Calculated properties

r2SCAN gives Cu$_{4}$Mg$_{7}$GaAl$_{4}$Se$_{16}$ [P$\bar{4}$] a calculated band-gap energy of 0.57 eV. HSE06 predicts that HfSn$_{3}$O$_{8}$ [P2/c] has a calculated band-gap energy of 3.89 eV. HSE06 gives K$_{2}$Mo$_{3}$S$_{4}$ [R$\bar{3}$] a calculated band-gap energy of 0.86 eV. HSE06 gives AgIrO$_{2}$ [R$\bar{3}$m] a calculated band-gap energy of 1.53 eV. HSE06 predicts that orthorhombic perovskite KCaF$_{3}$ has a calculated band-gap energy of 8.97 eV. Experimentally, it has a band gap of 10.86 eV. r2SCAN gives Hf$_{9}$N$_{10}$ [C2/m] a calculated band-gap energy of 0.00 eV. r2SCAN gives Ni$_{10}$Pt$_{9}$H$_{2}$ [R$\bar{3}$m] a calculated band-gap energy of 0.00 eV. HSE06 gives (As4S4)(S8)4 [C222] a calculated band-gap energy of 2.62 eV. HSE06 gives Ce$_{2}$ZrO$_{6}$ [C2/c] a calculated band-gap energy of 3.59 eV. G0W0 with spin-orbit coupling gives Li$_{4}$TlBiO$_{6}$ [C2] a calculated band-gap energy of 2.41 eV. HSE06 gives NaSr$_{2}$GdSn$_{12}$O$_{16}$ [Pm] a calculated band-gap energy of 2.34 eV. r2SCAN+rVV10 gives Cs$_{6}$Tl$_{2}$YTe$_{4}$F$_{23}$ [C2/m] a calculated band-gap energy of 2.81 eV. HSE06 predicts that Ag10Ru(PO4)4F [C2] has a calculated band-gap energy of 2.06 eV. r2SCANh gives Be$_{13}$C$_{5}$N$_{2}$ [P4/mmm] a calculated band-gap energy of 2.52 eV. HSE06 gives Ag$_{3}$Zn$_{2}$TaO$_{6}$ [C2/m] a calculated band-gap energy of 2.61 eV. r2SCAN gives Cu$_{3}$Re$_{2}$O$_{9}$ [P$\bar{1}$] a calculated band-gap energy of 0.00 eV. r2SCAN+rVV10 gives BeCdSi$_{2}$As$_{4}$ [I$\bar{4}$] a calculated band-gap energy of 1.42 eV. HSE06 predicts that BiIr2O6 [P-31m] has a calculated band-gap energy of 0.76 eV. HSE06 gives Hg$_{3}$Cd$_{8}$TcTe$_{8}$Se$_{4}$ [Cm] a calculated band-gap energy of 1.02 eV. HSE06 predicts that ZnInAl$_{2}$AsSe$_{4}$ [P1] has a calculated band-gap energy of 2.66 eV. r2SCAN predicts that HfMo7 [Im-3m] has a calculated band-gap energy of 0.00 eV. r2SCAN predicts that La$_{2}$NiRuGe$_{2}$ [P$\bar{4}$m2] has a calculated band-gap energy of 0.00 eV. r2SCAN+rVV10 predicts that K$_{2}$Ca$_{7}$ [Cmcm] has a calculated band-gap energy of 0.00 eV. r2SCAN+rVV10 predicts that Y2ZnSe4 [Fd-3m] has a calculated band-gap energy of 0.63 eV. HSE06 gives TlSr11Te12O48 [P2] a calculated band-gap energy of 1.25 eV. HSE06 gives Cs2BaTe2 [P-3m1] a calculated band-gap energy of 2.79 eV. HSE06 gives Na$_{2}$Si$_{4}$O$_{9}$ [P$\bar{4}$2$_{1}$m] a calculated band-gap energy of 6.31 eV. HSE06 predicts that Cu$_{2}$TiMo$_{3}$Se$_{8}$ [R$\bar{3}$m] has a calculated band-gap energy of 0.94 eV. r2SCAN+rVV10 gives RbTlAt$_{4}$ [I4mm] a calculated band-gap energy of 1.49 eV. HSE06 predicts that β-BaZn$_{2}$P$_{2}$ has a calculated band-gap energy of 0.53 eV. HSE06 gives SrBePH [P3m1] a calculated band-gap energy of 2.08 eV. r2SCAN predicts that Hf$_{2}$O(AsO$_{4}$)$_{2}$ [C2/m] has a calculated band-gap energy of 4.98 eV.